Computed values

SnMoTe4 [P2/m]
functional: r2SCAN+rVV10
density of states within about 0.2 eV of the Fermi energy: 0.587 states/eV per atom

Pb3HfSn2O9 [Cmmm]
functional: LDA
remark: doubtful
directional harmonic mean hole mass ⟨1/mh*⟩⁻¹: 0.539 m_e

MnZnF4 [I4_1/a]
functional: PBE
remark: not the ground state
volume per atom: 12 A^3/atom

InB2N3 [P6_3/mmc]
functional: r2SCAN+rVV10
density of states within about 0.4 eV of the Fermi energy: 0.107 states/eV per atom

Ga2CS [P3m1]
functional: PBEsol
remark: without LO-TO splitting
highest optical phonon frequency at Γ: 622 cm-1

NbZrO4 [P4/mmm], +2.4% uniaxial strain along [110]
functional: PBE
density of states within about 0.2 eV of the Fermi energy: 0.756 states/eV per atom
strain energy per atom: 8.231 meV/atom
tension-positive uniaxial stress: 10.10 GPa

Ho4MnS7 [Cm]
functional: PBE
volume per atom: 22 A^3/atom

TaNbMo2 [P2/m]
functional: PBEsol
volume per atom: 16 A^3/atom

NiTa2 [Fm-3m], +0.8% uniaxial strain along [001]
functional: WC
density of states within about 0.2 eV of the Fermi energy: 1.218 states/eV per atom

Ti2W2AlC3 [P3m1]
functional: PBE
enthalpy of formation: -0.5 eV atom⁻¹

Al2AsP [P-4m2]
functional: PET-OMat-S+D3(BJ) (machine-learned potential)
lowest zone-center optical phonon frequency (negative if imaginary): 110.5 cm-1

diamond-cubic Ge
functional: PBE0
theoretical direct gap Eg,dir: 0.704 eV

β-Nb2N
functional: vdW-DF-C09
density of states within about 0.2 eV of the Fermi energy: 0.385 states/eV per atom

HfNb3Si4 [Pmmm], at 16 GPa
functional: PBEsol
density of states within about 0.2 eV of the Fermi energy: 0.467 states/eV per atom

Hf3ZrSe7Te, 2D sheet, +1.2% biaxial strain in its plane
functional: PBE
ionization potential (IP): 5.1 eV

Mg3H4O5 [P-3m1], +0.8% uniaxial strain along [1-100]
functional: PBE+D3(BJ)
volume per atom: 8 A^3/atom

HfTaNb2N4 [P3m1], P3m1 order with 20% unlike pairs
functional: r2SCAN
volume per atom: 11 A^3/atom

Hf4CN3 [Cmmm], +0.5% biaxial strain in the (001) plane
functional: PET-MAD-S 1.6 (machine-learned potential)
volume per atom: 12 A^3/atom

MnBiSbS4, 2D sheet
functional: LAK
largest local spin magnetic moment μ_spin: 4.394 μ_B

Li4Na2HgPb [P4/mmm], +1.6% biaxial strain in the (001) plane
functional: PET-OMAD-S (machine-learned potential)
strain energy per atom: 1.044 meV/atom
avg. in-plane stress (+ = tension): 0.518 GPa

HgMgS2 [P3m1], +1% uniaxial strain along [0001]
functional: BLYP
volume per atom: 27 A^3/atom

In3Se2S, 2D sheet, +0.5% biaxial strain in its plane
functional: HSE06@PBE
remark: doubtful
ionization potential (IP): 6.5 eV

Ag2LiScCl6 [Fm-3m], at 4.5 GPa
functional: AM05
directional harmonic mean hole mass ⟨1/mh*⟩⁻¹: 1.206 m_e

TaNb2W3 [P1]
functional: r2SCAN
mass density: 15.09 g cm⁻³
average nearest-neighbor distance: 2.752 angstrom
lattice constant a: 5.595 angstrom
cell length b: 5.596 angstrom
unit-cell edge length c: 7.043 angstrom